Simulation summary

According to LAK + Landauer transport, the asymmetric 52.2° grain boundary (5 -11 3)/(-5 -9 7) (Σ31) in CsCl-type IrAl (remark: the same calculation in r2SCAN missed its lab check on pure metals' clean boundaries; may depend on the cell's size; a form of nearly equal energy has another resistance; may not be converged) has a resistance–area product (RA) of 11.8 fΩ m², a mean electron reflection probability for incidence from the (5 -11 3) grain of 77.0 %, a mean electron reflection probability for incidence from the (-5 -9 7) grain of 77.1 % and a Landauer conductance per unit area of 0.06518 ×10¹⁵ S/m².
At the PBEsol + spin-orbit coupling + Landauer transport level, the Σ29 (423)[11-2] symmetric tilt grain boundary in fcc Au (remark: the same calculation in r2SCAN missed its lab check) shows a resistance–area product (RA) of 0.363 fΩ m², a mean electron reflectance of 23.8 % and a Landauer conductance per unit area of 0.6558 ×10¹⁵ S/m².
According to PBEsol + spin-orbit coupling + Landauer transport, the Σ85 (13 1 0)[001] symmetric tilt grain boundary in bcc W (remark: the same calculation in r2SCAN missed its lab check) has a resistance–area product (RA) of 0.482 fΩ m², a mean electron reflectance of 28.2 % and a Landauer conductance per unit area of 0.5853 ×10¹⁵ S/m².
At the r2SCAN + Landauer transport level, fcc Al(111) / ≈10 Å melt-quenched a-TaN / fcc Al(111) (the lowest in energy of 3 small samples, listed from the bottom up, close-packed rows parallel, the two leads twinned) (remark: this method missed its lab check on sharp joins of pure metals; a learned potential made the glass; the film is partly ordered) shows a resistance–area product (RA) of 3.97 fΩ m², a mean electron reflectance of 84.8 % and a Landauer conductance per unit area of 0.2133 ×10¹⁵ S/m².
At the r2SCAN + Landauer transport level, the Σ11 (332)[1-10] symmetric tilt grain boundary in CsCl-type RhAl (remark: this method missed its lab check on pure metals' clean boundaries) shows a resistance–area product (RA) of 3.57 fΩ m², a mean electron reflectance of 60.1 % and a Landauer conductance per unit area of 0.1681 ×10¹⁵ S/m².
At the PBEsol + Landauer transport level, the asymmetric 21.8° grain boundary (1 -5 3)/(1 -17 5) (Σ21) in fcc Al (remark: the same calculation in r2SCAN missed its lab check) shows a resistance–area product (RA) of 0.287 fΩ m², a mean electron reflection probability for incidence from the (1 -5 3) grain of 29.3 %, a mean electron reflection probability for incidence from the (1 -17 5) grain of 30.9 % and a Landauer conductance per unit area of 1.051 ×10¹⁵ S/m².
At the LAK + Landauer transport level, the fcc Cu(111) / 11 atomic planes of Ta-terminated WC-type TaN(0001) / fcc Cu(111) junction (listed from the bottom up, matched at 4:3:4 surface cells, strained by up to 0.4%, each crystal's close-packed rows turned from the last one's by 30° then 30°, the two leads aligned) (remark: the same calculation in r2SCAN missed its lab check on sharp joins of pure metals; an idealized interface; tunneling, so only an order of magnitude) shows a resistance–area product (RA) of 2730 fΩ m², a mean electron reflectance of 100 % and a Landauer conductance per unit area of 0.0003668 ×10¹⁵ S/m².
According to PBEsol + Landauer transport, the Cu(111)/ZrSi2(001) (fcc/C49) heterointerface (listed from the bottom up, matched at 19:4 surface cells, strained by up to 2.4%, each crystal's close-packed rows turned from the last one's by 1°) (remark: the same calculation in r2SCAN missed its lab check on sharp joins of pure metals; an idealized interface; may not be converged) has a resistance–area product (RA) of 5.07 fΩ m², a mean electron reflectance for upward incidence from the lower Cu of 87.0 %, a R̄ (incident from the upper ZrSi2) of 60.7 % and a Landauer conductance per unit area of 0.1456 ×10¹⁵ S/m².
At the LAK + Landauer transport level, the (301) twin–matrix interface in NiSi (structure type MnP) (remark: the same calculation in r2SCAN missed its lab check on pure metals' clean boundaries) shows a resistance–area product (RA) of 1.25 fΩ m², a mean electron reflectance of 44.5 % and a Landauer conductance per unit area of 0.3564 ×10¹⁵ S/m².
At the LAK + Landauer transport level, the Σ33 (441)[1-10] symmetric tilt grain boundary in CsCl-type NiAl (remark: the same calculation in r2SCAN missed its lab check on pure metals' clean boundaries) shows a resistance–area product (RA) of 0.556 fΩ m², a mean electron reflectance of 36.7 % and a Landauer conductance per unit area of 0.6592 ×10¹⁵ S/m².
According to PBEsol + Landauer transport, the fcc Cu(111) / Al-terminated Cmmm Al2Ti(001) junction (listed from the bottom up, matched at 18:4 surface cells, strained by up to 2.5%, each crystal's close-packed rows turned from the last one's by 2°) (remark: the same calculation in r2SCAN missed its lab check on sharp joins of pure metals; an idealized interface) has a resistance–area product (RA) of 4.26 fΩ m², a mean electron reflectance for upward incidence from the lower Cu of 85.6 %, a R̄ (incident from the upper Al2Ti) of 51.9 % and a Landauer conductance per unit area of 0.1615 ×10¹⁵ S/m².
According to LAK + Landauer transport, the Σ9 (111)/(-1-15)[1-10] asymmetric tilt grain boundary in rock-salt TiN (remark: the same calculation in r2SCAN missed its lab check on pure metals' clean boundaries; a lower structure may exist) has a resistance–area product (RA) of 1.73 fΩ m², a mean electron reflection probability for incidence from the (111) grain of 70.1 %, a mean electron reflection probability for incidence from the (-1-15) grain of 66.7 % and a Landauer conductance per unit area of 0.3946 ×10¹⁵ S/m².
According to LAK + Landauer transport, the Σ67 (337)[1-10] symmetric tilt grain boundary in fcc Ir (remark: the same calculation in r2SCAN missed its lab check) has a resistance–area product (RA) of 0.634 fΩ m², a mean electron reflectance of 55.8 % and a Landauer conductance per unit area of 0.8803 ×10¹⁵ S/m².
At the PBEsol + Landauer transport level, the symmetric tilt boundary on the (11-26) plane of hcp osmium, rotation axis [1-100] (remark: the same calculation in r2SCAN missed its lab check) shows a resistance–area product (RA) of 0.759 fΩ m², a mean electron reflectance of 53.1 % and a Landauer conductance per unit area of 0.6997 ×10¹⁵ S/m².
According to PBEsol + Landauer transport, the hcp Ru(0001) / 4 atomic planes of W2N (fcc metal with ordered N in half of its octahedral holes)(001) / hcp Ru(0001) junction (listed from the bottom up, matched at 15:5:15 surface cells, strained by up to 2.4%, each crystal's close-packed rows turned from the last one's by 4° then 4°) (remark: the same calculation in r2SCAN missed its lab check on sharp joins of pure metals; an idealized interface; a layer is distorted or partly rebuilt; a lower structure may exist) has a resistance–area product (RA) of 2.45 fΩ m², a mean electron reflectance of 80.5 % and a Landauer conductance per unit area of 0.3283 ×10¹⁵ S/m².
At the LAK + Landauer transport level, the (111)/(010) interphase boundary between fcc iridium and MnP-structure PtSi (listed from the bottom up, matched at 15:3 surface cells, strained by up to 2.9%, each crystal's close-packed rows turned from the last one's by 4°) (remark: the same calculation in r2SCAN missed its lab check on sharp joins of pure metals; an idealized interface) shows a resistance–area product (RA) of 1.77 fΩ m², a mean electron reflectance for upward incidence from the lower Ir of 82.8 %, a R̄ (incident from the upper PtSi) of 28.3 % and a Landauer conductance per unit area of 0.3140 ×10¹⁵ S/m².
At the PBEsol + Landauer transport level, the Σ81 (778)[1-10] symmetric tilt grain boundary in bcc Mo (remark: the same calculation in r2SCAN missed its lab check) shows a resistance–area product (RA) of 0.688 fΩ m², a mean electron reflectance of 46.3 % and a Landauer conductance per unit area of 0.6723 ×10¹⁵ S/m².
At the PBEsol + Landauer transport level, the Σ31 (651)[-111] symmetric tilt grain boundary in CsCl-type RuAl (remark: the same calculation in r2SCAN missed its lab check on pure metals' clean boundaries) shows a resistance–area product (RA) of 0.564 fΩ m², a mean electron reflectance of 43.5 % and a Landauer conductance per unit area of 0.7728 ×10¹⁵ S/m².
At the PBEsol + spin-orbit coupling + Landauer transport level, the symmetric tilt grain boundary (113)[1-10] of C11b-type WSi2 (remark: the same calculation in r2SCAN missed its lab check on pure metals' clean boundaries; sensitive to the cell, as the crystal has few channels) shows a resistance–area product (RA) of 18.4 fΩ m², a mean electron reflectance of 74.6 % and a Landauer conductance per unit area of 0.04049 ×10¹⁵ S/m².
At the PBEsol + Landauer transport level, the hcp Ru(0001) / C11b WSi2(110) junction (listed from the bottom up, matched at 3:1 surface cells, strained by up to 2%, close-packed rows parallel) (remark: the same calculation in r2SCAN missed its lab check on sharp joins of pure metals; an idealized interface; sensitive to the cell, as the crystal has few channels) shows a resistance–area product (RA) of 13.0 fΩ m², a mean electron reflectance for upward incidence from the lower Ru of 96.5 %, a R̄ (incident from the upper WSi2) of 58.8 % and a Landauer conductance per unit area of 0.05954 ×10¹⁵ S/m².
At the PBEsol + Landauer transport level, the (10-12)[1-210] symmetric tilt grain boundary in AlB2-type TiB2 (remark: the same calculation in r2SCAN missed its lab check on pure metals' clean boundaries) shows a resistance–area product (RA) of 3.54 fΩ m², a mean electron reflectance of 52.3 % and a Landauer conductance per unit area of 0.1477 ×10¹⁵ S/m².
At the r2SCAN + Landauer transport level, bcc-W(110)/Ti3SiN4/bcc-W(110) with a roughly 10 Å melt-quenched Ti3SiN4 layer (mean of 3 small samples, listed from the bottom up, close-packed rows parallel) (remark: this method missed its lab check on sharp joins of pure metals; a learned potential made the glass) shows a resistance–area product (RA) of 7.10 fΩ m².
At the r2SCAN + Landauer transport level, the Σ99 (771)[1-10] symmetric tilt grain boundary in fcc Cu (remark: this method missed its lab check; may depend on the cell's size) shows a resistance–area product (RA) of 0.0825 fΩ m², a mean electron reflectance of 8.80 % and a Landauer conductance per unit area of 1.067 ×10¹⁵ S/m².
At the PBEsol + spin-orbit coupling + Landauer transport level, the face-centred cubic Ir(111) contact with a 15-atomic-layer rocksalt-structure TaN(111) interlayer, Ta-terminated (listed from the bottom up, matched at 4:3:4 surface cells, strained by up to 0.7%, each crystal's close-packed rows turned from the last one's by 30° then 30°, the two leads aligned) (remark: the same calculation in r2SCAN missed its lab check on sharp joins of pure metals; an idealized interface; a lower structure may exist) shows a resistance–area product (RA) of 2.05 fΩ m², a mean electron reflectance of 79.0 % and a Landauer conductance per unit area of 0.3850 ×10¹⁵ S/m².
At the r2SCAN + Landauer transport level, the C11b-MoSi2(110)/B1-TiN(111) (11 atomic planes, N-terminated)/C11b-MoSi2(110) stack (listed from the bottom up, matched at 3:7:3 surface cells, strained by up to 0.8%, each crystal's close-packed rows turned from the last one's by 19° then 19°) (remark: this method missed its lab check on sharp joins of pure metals; an idealized interface; sensitive to the cell, as the crystal has few channels) shows a resistance–area product (RA) of 17.3 fΩ m², a mean electron reflectance of 66.4 % and a Landauer conductance per unit area of 0.03843 ×10¹⁵ S/m².
According to LAK + Landauer transport, bcc-Mo(110)/Ti3SiN4/bcc-Mo(110) with a roughly 10 Å melt-quenched Ti3SiN4 layer (the lowest in energy of 3 small samples, listed from the bottom up, close-packed rows parallel) (remark: the same calculation in r2SCAN missed its lab check on sharp joins of pure metals; a learned potential made the glass) has a resistance–area product (RA) of 5.58 fΩ m², a mean electron reflectance of 86.2 % and a Landauer conductance per unit area of 0.1545 ×10¹⁵ S/m².
According to PBEsol + Landauer transport, the fcc Cu(111) / bcc Mo(110) junction (the lowest in energy of 3 small samples, listed from the bottom up, matched at 10:8 surface cells, strained by up to 0.9%, each crystal's close-packed rows turned from the last one's by 6°, with about 25% of the atoms exchanged at random between the two interfacial planes) (remark: the same calculation in r2SCAN missed its lab check on sharp joins of pure metals; the mixing is imposed, and needn't be stable) has a resistance–area product (RA) of 1.01 fΩ m², a mean electron reflectance for upward incidence from the lower Cu of 52.0 %, an average electron reflection coefficient, incident from the top Mo of 55.7 % and a Landauer conductance per unit area of 0.5326 ×10¹⁵ S/m².
At the PBEsol + spin-orbit coupling + Landauer transport level, the (110) BCC Mo/(111) FCC Ir stack (the lowest in energy of 3 small samples, listed from the bottom up, matched at 14:15 surface cells, strained by up to 1.1%, each crystal's close-packed rows turned from the last one's by 11°, with about 50% of the atoms exchanged at random between the two interfacial planes) (remark: the same calculation in r2SCAN missed its lab check on sharp joins of pure metals; the mixing is imposed, and needn't be stable) shows a resistance–area product (RA) of 1.15 fΩ m², a mean electron reflectance for upward incidence from the lower Mo of 54.4 %, an average electron reflection coefficient, incident from the top Ir of 70.0 % and a Landauer conductance per unit area of 0.5399 ×10¹⁵ S/m².
At the PBEsol + Landauer transport level, the bcc W(110) / C11b MoSi2(110) junction (listed from the bottom up, matched at 10:4 surface cells, strained by up to 0.6%, each crystal's close-packed rows turned from the last one's by 4°) (remark: the same calculation in r2SCAN missed its lab check on sharp joins of pure metals; an idealized interface; sensitive to the cell, as the crystal has few channels) shows a resistance–area product (RA) of 10.8 fΩ m², a mean electron reflectance for upward incidence from the lower W of 92.7 %, a R̄ (incident from the upper MoSi2) of 46.5 % and a Landauer conductance per unit area of 0.06437 ×10¹⁵ S/m².
At the LAK + Landauer transport level, 7 atomic planes of Ta-terminated cubic (rock-salt) TaN(111) sandwiched between two bcc Mo(110) electrodes (listed from the bottom up, matched at 6:5:6 surface cells, strained by up to 0.9%, each crystal's close-packed rows turned from the last one's by 19° then 19°) (remark: the same calculation in r2SCAN missed its lab check on sharp joins of pure metals; an idealized interface) shows a resistance–area product (RA) of 2.13 fΩ m², a mean electron reflectance of 70.3 % and a Landauer conductance per unit area of 0.3297 ×10¹⁵ S/m².
According to PBEsol + Landauer transport, the Σ43 (335)[1-10] symmetric tilt grain boundary in rock-salt TaC (remark: the same calculation in r2SCAN missed its lab check on pure metals' clean boundaries) has a resistance–area product (RA) of 1.12 fΩ m², a mean electron reflectance of 55.6 % and a Landauer conductance per unit area of 0.4978 ×10¹⁵ S/m².
According to PBEsol + Landauer transport, the Σ19 (331)[1-10] symmetric tilt grain boundary in bcc Ta (remark: the same calculation in r2SCAN missed its lab check; may depend on the cell's size) has a resistance–area product (RA) of 0.756 fΩ m², a mean electron reflectance of 57.1 % and a Landauer conductance per unit area of 0.7549 ×10¹⁵ S/m².